Calculated properties

| compound | space group | system | theory | remark | result |
|---|---|---|---|---|---|
| diamond cubic Si | Fd-3m | Au on Si's site next to interstitial Mn, in its lowest form at each charge | DD-r2SCAN | - | transition level above valence band (+1/0) 0.47 eV; pressure coefficient of the transition level's height above the valence band (+1/0) 1 meV/GPa; pressure coefficient of the transition level's depth below the conduction band (+1/0) -18 meV/GPa |
| cubic Y2O3 | Ia-3 | Al on Y's site next to N on O's site, in its lowest form at each charge | HSE | not checked against measurements | transition level above valence band (+2/0) 2.28 eV; pressure coefficient of the transition level's height above the valence band (+2/0) -21 meV/GPa; pressure coefficient of the transition level's depth below the conduction band (+2/0) 50 meV/GPa |
| wurtzite aluminium nitride | - | Li$_{\mathrm{Al}}$–Be$_{\mathrm{Al}}$ complex, ground-state structure at each charge state q | HSE | the pair may not be bound; not checked against measurements | transition level above valence band (-1/-2) 1.59 eV; pressure coefficient of the transition level's height above the valence band (-1/-2) 2 meV/GPa; pressure coefficient of the transition level's depth below the conduction band (-1/-2) 41 meV/GPa |
| normal spinel magnesium aluminium oxide | - | Re$_{\mathrm{Al}}$ defect | DD-RSH-CAM | spin-orbit coupling matters here, and is left out; less sure for a partly filled d or f shell; the host's gap may be too wide | transition level above valence band (0/-1) 7.31 eV; transition level below conduction band (0/-1) 1.92 eV; transition level above valence band (-1/-2) 8.49 eV; transition level below conduction band (-1/-2) 0.74 eV |
| β-gallium sesquioxide | C2/m | Va$_{\mathrm{O}}$–Hf$_{\mathrm{Ga}}$ complex, Ga site: 6-fold O coordination, mean distance 2.00 Å, O site: 3-fold Ga coordination, mean distance 1.87 Å, net moment 1 μB (q = +2) and 0 μB (q = +1), metastable geometry for q = +2 | DD-r2SCAN | one charge is never the lowest (negative U); the pair isn't bound at some charges | transition level above valence band (+2/+1) 2.31 eV; transition level below conduction band (+2/+1) 3.23 eV |
| monoclinic HfO2 | P21/c | Lu on Hf's site next to Nb on Hf's site, in its lowest form at each charge | DD-r2SCAN | its two charges lie on unlike sites or axes; not checked against measurements | transition level above valence band (0/-1) 4.42 eV; pressure coefficient of the transition level's height above the valence band (0/-1) 21 meV/GPa; pressure coefficient of the transition level's depth below the conduction band (0/-1) -14 meV/GPa |
| Ge$_{4}$Se$_{3}$S | P$\bar{1}$ | Nb$_{\mathrm{Ge}}$ defect, chemically ordered alloy, 2i lattice site, coordination shell of 1 S and 2 Se with mean radius 2.53 Å | r2SCAN+rVV10 with HSE06 band edges | less sure for a partly filled d or f shell | transition level above valence band (+1/0) 0.55 eV; transition level below conduction band (+1/0) 0.91 eV |
| F adatom on freestanding 1L-WSe$_{2}$ (2H, biaxial strain ε = +2%) | - | - | r2SCAN+rVV10 + spin-orbit coupling | such values missed their lab check | transition level above valence band (+1/0) -0.14 eV; transition level below conduction band (+1/0) 1.31 eV; transition level relative to the vacuum level (+1/0) -5.31 eV; transition level above valence band (0/-1) 0.38 eV; transition level below conduction band (0/-1) 0.79 eV; transition level relative to the vacuum level (0/-1) -4.79 eV |
| interstitial Hf in amorphous Si$_{3}$N$_{4}$ | - | mean over the most stable site of each cell | r²SCAN | not checked against measurements; a learned potential made the glass; the guest binds to a flaw of the glass in some cells | transition level above valence band (+4/+2) 0.69 eV; transition level above valence band (+2/0) 1.12 eV |
| rutile titanium(IV) oxide | P4$_{2}$/mnm | Mn$_{\mathrm{Ti}}$ defect, spin magnetic moments of 4 and 5 μB in charge states -1 and -2, respectively | DD-r2SCAN | depends on the cell's size | transition level above valence band (-1/-2) 2.43 eV; transition level below conduction band (-1/-2) 1.04 eV |
| c-boron monoarsenide | - | Sb$_{\mathrm{B}}$ defect, spin magnetic moments of 0 and 1 μB in charge states +2 and +1, respectively | HISS | this method missed its lab check | transition level above valence band (+2/+1) 1.35 eV; transition level below conduction band (+2/+1) 0.80 eV |
| B-diniobium pentoxide | C2/c | Ag$_{\mathrm{i}}$ defect | DD-RSH-CAM | a lower state may be missing; less sure for a partly filled d or f shell; an unsure finite-size correction; this method missed its lab check | transition level above valence band (+5/+4) 0.63 eV; transition level below conduction band (+5/+4) 4.19 eV |
| MgZn$_{3}$Se$_{4}$ | P$\bar{4}$3m | Si$_{\mathrm{i}}$ defect, chemically ordered alloy | r2SCAN with HSE06 band edges | a lower state may be missing; a charge may not be stable; the host's gap may be too narrow | transition level above valence band (0/-1) 2.61 eV; transition level below conduction band (0/-1) 0.03 eV |
| ZrSiO4 | I41/amd | La on Zr's site next to interstitial H, in its lowest form at each charge | DD-r2SCAN | not checked against measurements | transition level above valence band (+2/0) 0.78 eV; pressure coefficient of the transition level's height above the valence band (+2/0) -3 meV/GPa; pressure coefficient of the transition level's depth below the conduction band (+2/0) 30 meV/GPa |
| theta-Al2O3 | C2/m | N on O's site next to Si on Al's site, in its lowest form at each charge | DD-r2SCAN | the pair may not be bound; not checked against measurements | transition level above valence band (+2/+1) 1.27 eV; pressure coefficient of the transition level's height above the valence band (+2/+1) -13 meV/GPa; pressure coefficient of the transition level's depth below the conduction band (+2/+1) 58 meV/GPa |
| In$_{3}$AlAs$_{4}$ | P$\bar{4}$3m | Ag$_{\mathrm{In}}$ defect, chemically ordered alloy | G0W0@r2SCAN + r2SCAN+rVV10 relaxation energies | spin-orbit coupling matters here, and is left out; less sure for a partly filled d or f shell; a charge may not be stable; not converged with the cell's size; not checked against measurements | transition level above valence band (-1/-2) 0.81 eV |